Calculated properties

We ran r²SCAN on BaPt5Au7 in Imm2 and found that its permittivity at 633 nm (ε1) is -4.9 and its permittivity at 633 nm (ε2) is 17.

When CrB4 in Pnnm is calculated with r²SCAN, the permittivity at 633 nm (ε1) is 12 and the permittivity at 633 nm (ε2) is 17.

We ran r²SCAN on In2GaSn in Fm-3m and found that its permittivity at 633 nm (ε1) is -50 and its permittivity at 633 nm (ε2) is 21.

When La2PdZn3 in Fmmm is calculated with r²SCAN, the permittivity at 633 nm (ε1) is -10 and the permittivity at 633 nm (ε2) is 10.

When BaSr3Nb4O12 in P4/mmm is calculated with r²SCAN, the permittivity at 633 nm (ε1) is -1.5 and the permittivity at 633 nm (ε2) is 0.31.

When Pd4Pt2Cu3 in C2/m is calculated with r²SCAN, the permittivity at 633 nm (ε1) is -11 and the permittivity at 633 nm (ε2) is 20.

When RhPtBi2 in Pm is calculated with r²SCAN, the permittivity at 633 nm (ε1) is -8.6 and the permittivity at 633 nm (ε2) is 28.

We ran r²SCAN on NiPt in I4/mmm and found that its permittivity at 633 nm (ε1) is -19 and its permittivity at 633 nm (ε2) is 22.

We ran r²SCAN on BaPdZn2 in Cmcm and found that its permittivity at 633 nm (ε1) is -7.9 and its permittivity at 633 nm (ε2) is 12.

We ran r²SCAN on PtZn5 in C2/m and found that its permittivity at 633 nm (ε1) is -14 and its permittivity at 633 nm (ε2) is 22.

When Cu3InTe4 in P-4m2 is calculated with r2SCAN+rVV10, the permittivity at 633 nm (ε1) is 2.9 and the permittivity at 633 nm (ε2) is 4.0.

When Ti2Ni3Zn in P4/mmm is calculated with r²SCAN, the permittivity at 633 nm (ε1) is 5.5 and the permittivity at 633 nm (ε2) is 14.